First-principles data

When ζ-Nb2O5 is calculated with HSE06, the calculated min. direct gap is 4.27 eV and the crystallographic density Dx is 5.24 g/cc. Measurements on Nb2O5 (C2/c) find a density of 5.29 g/cm³ (B, X-ray). Measurements on Nb2O5 (orthorhombic, Pbam) find a band gap of 3.5 eV.

When CdGa4ON4 [R3m] (non-spin-polarized) is calculated with r2SCAN, the crystallographic density Dx is 6.48 g/cc and the E_coh is 4.13 eV atom⁻¹.

When CaAgBiTe3 [R3m] is calculated with r²SCAN+rVV10, the E_form is -0.73 eV atom⁻¹.

We ran PBEsol on the (102) face of VTc2Si [P4/mmm] and found that its vacuum work function is 4.71 eV.

When Pd3S [Cmcm] is calculated with r2SCAN, the incompressibility is 126 GPa.

We ran r²SCAN+rVV10 on Mg3B2 [R-3m] and found that its incompressibility is 79 GPa.

We ran Boltzmann equation in r²SCAN+rVV10 on SnGeTe2 [P2_1/m] and found that its off-diagonal fraction κOD/κL at 300 K (BTE, r2SCAN) is 4.00 %, its lattice thermal conductivity anisotropy ratio κ_max/κ_min at 300 K (BTE, r2SCAN) is 4.83, its smallest eigenvalue of the κL tensor at 300 K (r2SCAN-BTE) is 0.61 W/(m·K), its average phonon linewidth-to-frequency ratio at 300 K from the Boltzmann transport equation with r2SCAN is 1.50 % and its BTE-calculated mean phonon thermal conductivity κph at 300 K using the r²SCAN functional is 1.67 W/(m·K).

When InZrSe3 [R-3] is calculated with r²SCAN, without spin-orbit coupling, over all directions, the electron band mass is 0.70 m0.